Calculated properties

When the rhombohedral ZrFe₃(112̄3) surface [R3̄m, No. 166] is calculated with r2SCAN meta-GGA, the surface energy per unit area is 2.49 J/m².
We ran r2SCAN meta-GGA on the trigonal KTh₂Te₃(011̄3) surface [P3̄m1, No. 164] and found that its surface energy per unit area is 0.47 J/m².
We ran r2SCAN meta-GGA on the kappa-Co₃AlC(100) surface [Pm3̄m, No. 221] and found that its surface energy per unit area is 2.05 J/m².
When the hexagonal TaNb₂SnC₂(101̄2) surface [P6₃/mmc, No. 194] is calculated with r2SCAN meta-GGA, the surface energy per unit area is 1.61 J/m².
When the monoclinic AcRhSi₃(001) surface [C2/m, No. 12] (terminated at a different atomic plane) is calculated with r2SCAN meta-GGA, the surface energy per unit area is 1.23 J/m².
When the (012) surface of BC18O2F15 [P-1] is calculated with r2SCAN+rVV10, the surface energy per unit area is 0.14 J/m².
When the tetragonal LuAuAl₂(100) surface [P4/mmm, No. 123] is calculated with DFT (PBEsol) (remark: perhaps lowered by a distortion), the surface energy per unit area is 1.32 J/m².
When the cubic ordered Mg₀.₇₅Cd₀.₂₅Te(331) surface [P4̄3m, No. 215] is calculated with r2SCAN+rVV10, the surface energy per unit area is 0.54 J/m².
When the orthorhombic Ta₂Fe₃AlSb(100) surface [Pnma, No. 62] (NSP calculation) is calculated with r2SCAN meta-GGA, the surface energy per unit area is 1.93 J/m².
When the orthorhombic trilithium tantalate(010) surface [Pmn2₁, No. 31] is calculated with r2SCAN meta-GGA, the surface energy per unit area is 0.52 J/m².
When the cubic Sc₃ZrRh₄SbTe₃(111) surface [P4̄3m, No. 215] is calculated with r2SCAN meta-GGA (remark: may be polar), the surface energy per unit area is 1.50 J/m².
We ran r2SCAN meta-GGA on the tetragonal SnGe₂₀Si₁₁(211) surface [I4̄2m, No. 121] (remark: may be polar) and found that its surface energy per unit area is 1.25 J/m².
When the orthorhombic Ba₆Ca₂HgSe₃O₁₈(110) surface [Immm, No. 71] is calculated with r2SCAN meta-GGA, the surface energy per unit area is 0.91 J/m².
We ran r2SCAN meta-GGA on the (011) surface of Bi4Ti3O12 [Pc] and found that its surface energy per unit area is 0.92 J/m².
We ran r2SCAN meta-GGA on the (110) surface of Sr4HfTi3O12 [I41/a] and found that its surface energy per unit area is 1.25 J/m².
When the orthorhombic Si₂(CN₂)N₂(011) surface [Aea2, No. 41] is calculated with r2SCAN+rVV10 (remark: may be polar), the surface energy per unit area is 1.94 J/m².
We ran r2SCAN meta-GGA on the tetragonal CsAlSi(001) surface [P4/nmm, No. 129] and found that its surface energy per unit area is 0.04 J/m².
When the cubic CaSnTe₂(210) surface [Fd3̄m, No. 227] is calculated with r2SCAN+rVV10, the surface energy per unit area is 0.48 J/m².
We ran r2SCAN+rVV10 on the rhombohedral ordered Ga₀.₅Al₀.₅Sb(112̄6) surface [R3m, No. 160] and found that its surface energy per unit area is 0.81 J/m².
When the orthorhombic BeGaAl₂GeN₅(111) surface [C222₁, No. 20] is calculated with r2SCAN meta-GGA (remark: may be polar), the surface energy per unit area is 2.58 J/m².
We ran r2SCAN meta-GGA on the hexagonal Pt₂ZrAl(101̄0) surface [P6₃/mmc, No. 194] and found that its surface energy per unit area is 2.07 J/m².
We ran r2SCAN meta-GGA on the triclinic (NH₄)₃CsSn₄F₁₂(101) surface [P1, No. 1] and found that its surface energy per unit area is 0.18 J/m².
We ran r2SCAN+rVV10 on the tetragonal AcCuSb₂(116) surface [I4/mmm, No. 139] and found that its surface energy per unit area is 0.95 J/m².
When the monoclinic Cs₂Cu₄ScReTe₄Se₄(001) surface [C2, No. 5] is calculated with r2SCAN meta-GGA (remark: may be polar), the surface energy per unit area is 0.30 J/m².